1. Sn4Se3Te, sheet, +2.25% biaxial strain in its plane: hybrid DFT (HSE06) electron affinity 3.28 eV